MgAgAs-type ScAuSn(110) surface, 11.3 Å thick film by LAK → theoretical band-gap energy 0.00 eV
hafnium monosilicide, slab model of the (10$\bar{1}$0) surface, approximately 13 Å thick, with Al on the outermost Si sites by DFT-PBE → density of electronic states g(E) within roughly 0.2 eV on either side of the Fermi level 0.487 states/eV per atom